Computed values

[r²SCAN] CsSc15Zr6B24Sb6N6 in No. 189: average volume per atom = 14.1 Å^3/atom
[GGA-PBEsol] Ir6Pt2B8IBr2 in No. 2: average volume per atom = 18.8 Å^3/atom
[r²SCAN] Cs2RuIr3SiAs3 in No. 1: average volume per atom = 24.3 Å^3/atom
[r²SCAN] La2PdGa in No. 59: average volume per atom = 26.8 Å^3/atom
[r²SCAN] MgCdBe2S4 in No. 82: average volume per atom = 18.6 Å^3/atom
[r2SCAN+rVV10] La3ZnAlSeS6 in No. 4: average volume per atom = 23.4 Å^3/atom
[r2SCAN+U] Ba4La2Fe3GaO12F2 in No. 99: average volume per atom = 14.1 Å^3/atom
[r2SCAN+rVV10] ZnTiN2 (zinc titanium nitride) in No. 6: average volume per atom = 11.9 Å^3/atom
[r2SCAN+rVV10] Cd13TeS12 in No. 148: average volume per atom = 20.6 Å^3/atom
[GGA-PBEsol] HfTa2C3 in No. 71: average volume per atom = 11.3 Å^3/atom
[r²SCAN] CsNi4P3 in No. 123: average volume per atom = 17.0 Å^3/atom
[r2SCAN+rVV10] LiAgAl2Se4 in No. 82: average volume per atom = 23.6 Å^3/atom
[r2SCAN+rVV10] In3Sn2Te6 in No. 166: average volume per atom = 31.2 Å^3/atom
[r²SCAN] CaRhO3 in P21/m: average volume per atom = 11.2 Å^3/atom
[r²SCAN] ThNiIrGa2 in No. 129: average volume per atom = 17.5 Å^3/atom
[r²SCAN] Au4GeAs7 in No. 1: average volume per atom = 22.4 Å^3/atom